Calculated properties

crystal & symmetry & case & theory & remark & result \\
\hline
FeSn2 & Fddd & - & r2SCAN & - & crystallographic density D$_x$ 8.242 g/cm³; ⟨d$_{NN}$⟩ 2.769 angstrom; unit-cell parameter a 5.411 angstrom; lattice parameter b 9.296 angstrom; unit cell dimension c 18.80 angstrom; mean bond length between the Fe site and its 10 nearest neighbours 2.794 angstrom \\
CF4 & C2/c & - & r2SCAN+D3(BJ) & without LO-TO splitting & highest phonon wavenumber at q = 0 (without LO–TO splitting) 1290 cm-1 \\
ordered Ga$_{0.2}$Al$_{0.8}$As$_{0.4}$Sb$_{0.6}$ & No. 119 & -0.5% biaxial strain in the (001) plane & r2SCAN & - & directional harmonic mean hole mass ⟨1/m$_h$*⟩⁻¹ 0.200 m0; E(ε) − E(0) 0.426 meV per atom; mean in-plane stress σ$_∥$ (positive = tensile) -0.499 GPa \\
ordered Hf$_{0.2}$Zr$_{0.8}$SeTe & No. 156 & - & r2SCAN+rVV10 & - & formation energy from the elements -1.29 eV/atom \\